{"compound": "WP", "space_group": "P-6m2, no. 187", "method": "r2SCAN", "ratio of absorption cross-section to particle volume for a small sphere suspended in water at wavelengths of 400 to 700 nm [μm²/μm³]": 11, "ratio of absorption cross-section to particle volume for a small sphere suspended in water at wavelengths of 700 to 1350 nm [μm²/μm³]": 8.6}
{"compound": "Ca3Zn4In2", "space_group": "C2/m, no. 12", "method": "r2SCAN", "ratio of absorption cross-section to particle volume for a small sphere suspended in water at wavelengths of 400 to 700 nm [μm²/μm³]": 28, "ratio of absorption cross-section to particle volume for a small sphere suspended in water at wavelengths of 700 to 1350 nm [μm²/μm³]": 4.2}